{"compound": "anatase cell of 8 TiO2 units in which aluminum replaces 2 of the titanium atoms and 1 oxygen atom is missing", "system": "lowest arrangement found, (101) film at +2% biaxial strain, space group P-1, the ideal anatase cell's axes", "method": "PBEsol on r2SCAN+rVV10 geometries", "remark": "not checked against measurements; for one orientation of the dopants", "mean Z*aa(O) [e]": -2.54, "bb component of the Born effective charge tensor averaged over O sites [e]": -2.40, "average dynamical effective charge of oxygen in the c direction [e]": -2.42}